First-principles data

crystal & case & method & remark & shortest O–H distance between the molecule and the surface (O in the molecule, H in the surface) [Å] & shortest H–O distance between the molecule and the surface (H in the molecule, O in the surface) [Å] & adsorbate net charge from Bader analysis [e] \\
\hline
amorphous SiO2 with 4.1 OH per 100 Å² of surface & isopropanol adsorbed, 1.45 nm² supercell & r²SCAN+rVV10 & one patch of a glass that a learned potential made; the slab has a lower form & 1.59 & 1.89 & 0.05 \\